| Crystal | Symmetry | Method | Remark | Heat of formation [eV/atom] |
|---|---|---|---|---|
| rhombohedral Ta4HfSSe9 | R3m, #160 | r2SCAN+rVV10 | - | -1.03 |
| hexagonal K4Na2SbBi | P-6m2, #187 | PET-MAD-S 1.6 (machine-learned potential) | - | -0.57 |
| triclinic C13H6Se12 | P-1, #2 | vdW-DF-cx | doubtful: it includes the strain energy of another functional's geometry | 0.44 |
| TiMnO4 | P21/c | TPSS | doubtful: it includes the strain energy of another functional's geometry | -2.36 |
| tetragonal Sr2Pt4AgSb3 | P-4m2, #115 | N12 | - | -0.65 |
| NaZnP | P-6m2 | optB88-vdW | - | -0.49 |
| monoclinic HfSnPt2Se8 | C2/m, #12 | r2SCAN+rVV10 | - | -0.69 |
| orthorhombic Mg3S2Te | Immm, #71 | HSE06 hybrid DFT | doubtful: it includes the strain energy of another functional's geometry | -1.29 |